Calculated properties

## NaBa4Al3N6 (Im-3m, No. 229)
r²SCAN results
ΔHf: -0.6 eV/atom

## alpha-GaGeTe
rev-vdW-DF2 results
ΔHf: -0.2 eV/atom

## SnTe (R-3m, No. 166)
r²SCAN results
ΔHf: -0.3 eV/atom
observed: SnTe (Fm-3m): formation enthalpy = -59.4 kJ/mol

## PmTiSbO6 (P312)
r²SCAN results
ΔHf: -2.8 eV/atom

## β-SnS (Cmcm)
optB86b-vdW results
ΔHf: -0.5 eV/atom
observed: SnS (Pnma): formation enthalpy = -100 kJ/mol, or -0.5182 eV/atom (298 K)

## BaPtSi (P2_13, No. 198)
r²SCAN results
ΔHf: -1.1 eV/atom

## Sr2Pd6B (Fm-3m, No. 225)
r²SCAN results
ΔHf: -0.6 eV/atom

## TaOF3 (Imm2, No. 44)
r2SCAN+rVV10 results
ΔHf: -3.4 eV/atom